[HSE06 + spin-orbit coupling] Sr(SCN)2 (C2/c), electrons: Seebeck coefficient at 600 K (doping 1e+18 per cm³) = -763 μV/K, Seebeck coefficient at 600 K (doping 1e+19 per cm³) = -565 μV/K, Seebeck coefficient at 600 K (doping 1e+20 per cm³) = -366 μV/K, Seebeck coefficient at 600 K (doping 1e+21 per cm³) = -167 μV/K
[r2SCAN meta-GGA] monoclinic N₃PSi (#9): mean phonon frequency (Si) = 547 cm-1, mean phonon frequency (P) = 579 cm-1, mean phonon frequency (N) = 679 cm-1